Simulation summary

compound	case	method	⟨d(Si–O)⟩ over 4 O neighbors of the defect Si [angstrom]	net spin magnetic moment [μ_B]
cubic In2O3	Mo-Si pair (Mo_In–Si_In), defect charge +2, C1 point symmetry	r2SCAN meta-GGA	1.693	2